Relaxed structures from a DFT study of these cases:
- solid Ti(C10H18N2P)3 (C10H18N2P has SMILES CC(C)(C)c1n[n-]c(C(C)(C)C)p1); molecular crystal, an ordered model of a disordered crystal
- gaseous Ti(C10H18N2P)3 (C10H18N2P has SMILES CC(C)(C)c1n[n-]c(C(C)(C)C)p1); an ordered model of a disordered crystal

They can include metastable forms, forms that only their symmetry keeps from distorting, and reference structures, such as a clean host or a free molecule. Many lattices were held, and may come from another functional.

The crystal (Ti(C10H18N2P)3, net moment 2 μB), relaxed in rev-vdW-DF2 with the lattice free:
{"group": "P-1", "cell": {"a": 10.012, "b": 12.31, "c": 16.473, "alpha": 76.52, "beta": 76.58, "gamma": 71.11}, "sites": [["C", "2i", 0.0002, 0.1318, 0.6853], ["C", "2i", 0.0005, 0.6368, 0.0716], ["C", "2i", 0.0064, 0.571, 0.5761], ["C", "2i", 0.0278, 0.0949, 0.5982], ["C", "2i", 0.0342, 0.7132, 0.986], ["C", "2i", 0.0384, 0.7351, 0.3253], ["C", "2i", 0.0402, 0.6237, 0.6419], ["C", "2i", 0.0545, 0.8259, 0.0008], ["C", "2i", 0.0729, 0.5296, 0.7206], ["C", "2i", 0.0894, 0.2748, 0.3317], ["C", "2i", 0.0906, 0.2538, 0.0634], ["C", "2i", 0.1246, 0.9109, 0.2572], ["C", "2i", 0.1332, 0.0767, 0.7259], ["C", "2i", 0.1696, 0.6687, 0.6051], ["C", "2i", 0.1707, 0.6479, 0.9346], ["C", "2i", 0.3463, 0.0034, 0.7941], ["C", "2i", 0.3504, 0.4856, 0.2084], ["C", "2i", 0.3818, 0.2402, 0.454], ["C", "2i", 0.3863, 0.7292, 0.5382], ["C", "2i", 0.3936, 0.1039, 0.212], ["C", "2i", 0.3971, 0.5308, 0.8631], ["C", "2i", 0.4062, 0.3114, 0.5791], ["C", "2i", 0.4145, 0.6591, 0.1116], ["C", "2i", 0.4369, 0.8928, 0.9266], ["C", "2i", 0.4616, 0.8944, 0.4424], ["C", "2i", 0.4663, 0.5502, 0.1766], ["C", "2i", 0.4725, 0.9682, 0.8401], ["C", "2i", 0.4848, 0.2328, 0.5127], ["C", "2i", 0.4978, 0.5865, 0.2522], ["C", "2i", 0.4984, 0.9231, 0.1461], ["H", "2i", 0.0144, 0.4446, 0.9367], ["H", "2i", 0.0185, 0.3635, 0.4807], ["H", "2i", 0.0207, 0.5035, 0.2514], ["H", "2i", 0.0436, 0.1259, 0.9613], ["H", "2i", 0.049, 0.298, 0.6337], ["H", "2i", 0.0526, 0.9996, 0.6046], ["H", "2i", 0.0582, 0.7072, 0.2635], ["H", "2i", 0.0677, 0.8637, 0.4325], ["H", "2i", 0.0684, 0.2374, 0.2831], ["H", "2i", 0.0687, 0.1972, 0.1245], ["H", "2i", 0.0775, 0.8829, 0.9401], ["H", "2i", 0.087, 0.4627, 0.3969], ["H", "2i", 0.0877, 0.6139, 0.1084], ["H", "2i", 0.0971, 0.5654, 0.7691], ["H", "2i", 0.0975, 0.498, 0.556], ["H", "2i", 0.0986, 0.3165, 0.8906], ["H", "2i", 0.1001, 0.0063, 0.2497], ["H", "2i", 0.1088, 0.3316, 0.0758], ["H", "2i", 0.114, 0.2049, 0.3864], ["H", "2i", 0.1188, 0.1218, 0.556], ["H", "2i", 0.1355, 0.6939, 0.3543], ["H", "2i", 0.144, 0.8058, 0.0353], ["H", "2i", 0.1459, 0.8876, 0.1938], ["H", "2i", 0.1652, 0.4554, 0.7039], ["H", "2i", 0.1846, 0.3062, 0.3053], ["H", "2i", 0.1903, 0.2061, 0.0262], ["H", "2i", 0.223, 0.8707, 0.2853], ["H", "2i", 0.2508, 0.5436, 0.2379], ["H", "2i", 0.2876, 0.2137, 0.4919], ["H", "2i", 0.3018, 0.1301, 0.1785], ["H", "2i", 0.3121, 0.2844, 0.6163], ["H", "2i", 0.3159, 0.7183, 0.1409], ["H", "2i", 0.3269, 0.4573, 0.1558], ["H", "2i", 0.3412, 0.9416, 0.9658], ["H", "2i", 0.3439, 0.3302, 0.4205], ["H", "2i", 0.3654, 0.0535, 0.2748], ["H", "2i", 0.3704, 0.4034, 0.5488], ["H", "2i", 0.3853, 0.4081, 0.2563], ["H", "2i", 0.389, 0.9007, 0.3992], ["H", "2i", 0.3911, 0.6361, 0.0566], ["H", "2i", 0.4, 0.6462, 0.2819], ["H", "2i", 0.4026, 0.9523, 0.4889], ["H", "2i", 0.4063, 0.9484, 0.113], ["H", "2i", 0.4081, 0.129, 0.8926], ["H", "2i", 0.4115, 0.1836, 0.2213], ["H", "2i", 0.416, 0.8137, 0.9183], ["H", "2i", 0.4177, 0.3687, 0.7688], ["H", "2i", 0.433, 0.1828, 0.4064], ["H", "2i", 0.4472, 0.0744, 0.5953], ["H", "2i", 0.4664, 0.4899, 0.6993], ["H", "2i", 0.4723, 0.1344, 0.0389], ["H", "2i", 0.4741, 0.8666, 0.2069], ["H", "2i", 0.4759, 0.3056, 0.6237], ["H", "2i", 0.4956, 0.707, 0.0884], ["N", "2i", 0.1956, 0.9624, 0.7298], ["N", "2i", 0.2101, 0.7231, 0.6522], ["N", "2i", 0.2161, 0.6991, 0.8568], ["N", "2i", 0.3157, 0.9217, 0.7668], ["N", "2i", 0.3317, 0.756, 0.6154], ["N", "2i", 0.3429, 0.6345, 0.8175], ["P", "2i", 0.2234, 0.1422, 0.7722], ["P", "2i", 0.2858, 0.6561, 0.5068], ["P", "2i", 0.2888, 0.5082, 0.9631], ["Ti", "2i", 0.2702, 0.7859, 0.7379]]}

A free molecule (30 C, 54 H, 6 N, 3 P and 1 Ti atoms, net moment 1 μB), relaxed in rev-vdW-DF2:
94
pbc="F F F"
H 1.858 2.264 -2.14
H 2.886 2.694 -3.536
H 3.624 2.415 -1.933
H 4.503 -0.687 -3.92
H 5.186 0.676 -2.996
H 4.414 0.968 -4.576
H 1.955 -0.914 -4.175
H 0.879 0.317 -3.465
H 1.914 0.736 -4.859
H 2.1 -4.237 0.579
H 0.982 -3.169 1.469
H 2.064 -4.27 2.366
H 5.259 -2.421 1.611
H 4.629 -3.802 0.675
H 4.551 -3.823 2.456
H 3.633 -0.865 2.854
H 2.975 -2.293 3.703
H 1.881 -1.196 2.812
H 2.912 2.467 2.743
H 2.577 2.287 1.001
H 3.256 3.817 1.626
H 0.146 4.97 3.408
H 1.831 5.384 3.002
H 1.49 4.073 4.16
H 0.651 3.568 -0.072
H 1.333 5.101 0.539
H -0.36 4.663 0.909
H -0.763 -1.715 4.379
H -1.208 -2.105 2.696
H -2.304 -2.552 4.034
H -4.008 0.412 2.419
H -4.215 -1.299 2.892
H -3.119 -0.865 1.549
H -2.071 0.086 5.66
H -3.59 -0.767 5.28
H -3.405 0.956 4.859
H -0.358 -3.28 -3.347
H -0.394 -4.729 -2.302
H 0.209 -3.175 -1.66
H -1.46 -3.311 0.263
H -2.057 -4.871 -0.368
H -3.199 -3.53 -0.067
H -4.021 -3.736 -2.491
H -2.856 -5.058 -2.76
H -2.856 -3.638 -3.837
H -0.823 2.752 -2.216
H -1.922 3.897 -3.035
H -1.402 2.404 -3.867
H -4.35 3.295 -3.403
H -3.868 1.805 -4.255
H -4.991 1.718 -2.873
H -4.134 2.181 -0.494
H -3.537 3.767 -1.058
H -2.428 2.632 -0.238
P 4.108 -1.308 -0.972
P -0.806 2.116 3.795
P -3.302 -0.808 -2.824
C 2.911 -0.23 -1.698
C 2.94 -1.633 0.314
C 0.197 2.401 2.368
C -1.344 0.613 3.037
C -2.145 -1.78 -1.907
C -2.557 0.63 -2.115
N 1.785 -0.175 -0.981
N 1.797 -0.966 0.134
N 0.074 1.424 1.466
N -0.776 0.422 1.844
N -1.329 -1.024 -1.169
N -1.551 0.319 -1.294
C 2.831 2.082 -2.622
C 4.356 0.371 -3.652
C 1.866 0.155 -3.924
C 1.988 -3.616 1.482
C 4.46 -3.178 1.567
C 2.878 -1.665 2.802
C 2.556 2.995 1.844
C 1.149 4.551 3.229
C 0.659 4.264 0.781
C -1.604 -1.781 3.671
C -3.487 -0.551 2.538
C -2.878 -0.009 4.916
C -0.54 -3.637 -2.321
C -2.186 -3.778 -0.42
C -2.987 -3.965 -2.794
C -1.688 2.83 -2.892
C -4.1 2.231 -3.266
C -3.273 2.704 -0.94
C 2.999 0.589 -2.971
C 3.074 -2.523 1.535
C 1.135 3.553 2.064
C -2.326 -0.424 3.547
C -1.972 -3.286 -1.866
C -2.91 2.092 -2.308
Ti 0 0 0

A free molecule (30 C, 54 H, 6 N, 3 P and 1 Ti atoms, net moment 1 μB), relaxed in rev-vdW-DF2:
94
pbc="F F F"
H -0.863 -0.689 3.46
H -1.814 -1.443 4.769
H -2.193 0.217 4.229
H -4.979 -1.898 2.777
H -4.625 -0.506 3.834
H -4.205 -2.157 4.362
H -3.055 -3.169 1.643
H -1.367 -2.682 1.95
H -2.329 -3.434 3.254
H -3.793 0.42 -2.86
H -2.11 1.005 -2.78
H -3.359 1.994 -3.586
H -5.198 2.981 -0.449
H -5.619 1.596 -1.491
H -5.147 3.152 -2.223
H -2.762 3.788 -0.312
H -2.762 3.976 -2.089
H -1.505 2.987 -1.293
H 4.061 0.705 -2.255
H 2.457 0.013 -2.612
H 3.442 0.707 -3.931
H 3.073 4.307 -2.89
H 3.777 3.205 -4.102
H 4.431 3.241 -2.443
H 0.515 1.54 -3.248
H 1.493 2.228 -4.575
H 0.755 3.305 -3.354
H 2.957 1.629 3.369
H 1.328 0.91 3.255
H 1.714 2.035 4.587
H -0.455 4.089 2.269
H -0.285 3.489 3.943
H -0.676 2.354 2.619
H 3.279 4.135 2.915
H 2.021 4.502 4.124
H 1.88 5.146 2.468
H -2.194 -3.807 -1.663
H -2.645 -3.177 -3.273
H -2.192 -2.049 -1.963
H -0.413 -1.007 -3.465
H -0.871 -2.125 -4.78
H 0.828 -2.032 -4.234
H 0.806 -4.57 -3.849
H -0.895 -4.622 -4.382
H -0.436 -5.3 -2.798
H 1.542 -1.759 2.778
H 2.836 -2.689 3.584
H 1.446 -3.539 2.851
H 4.448 -4.08 2.22
H 3.087 -4.963 1.481
H 4.303 -4.17 0.446
H 4.579 -1.56 2.096
H 3.284 -0.623 1.3
H 4.404 -1.605 0.319
P -4.286 0.456 0.98
P 2.657 3.532 0.01
P 1.628 -3.988 -0.991
C -2.913 -0.429 1.656
C -3.19 1.079 -0.26
C 2.134 2.336 -1.182
C 1.65 2.693 1.197
C 0.399 -2.911 -1.666
C 1.92 -2.768 0.255
N -1.79 -0.217 0.964
N -1.947 0.614 -0.109
N 1.289 1.444 -0.659
N 1.028 1.636 0.668
N 0.29 -1.777 -0.97
N 1.13 -1.701 0.106
C -1.872 -0.781 3.891
C -4.25 -1.484 3.491
C -2.372 -2.744 2.395
C -3.165 1.316 -2.739
C -4.947 2.462 -1.388
C -2.569 3.269 -1.265
C 3.156 0.822 -2.873
C 3.506 3.306 -3.039
C 1.24 2.327 -3.507
C 1.883 1.823 3.519
C -0.093 3.25 2.885
C 2.196 4.274 3.061
C -1.973 -3.03 -2.412
C -0.221 -2 -3.899
C -0.238 -4.482 -3.509
C 2.134 -2.686 2.735
C 3.733 -4.076 1.383
C 3.85 -1.567 1.27
C -2.86 -1.355 2.856
C -3.475 2.029 -1.407
C 2.513 2.205 -2.645
C 1.415 3.016 2.66
C -0.501 -3.113 -2.869
C 2.909 -2.782 1.405
Ti 0 0 0
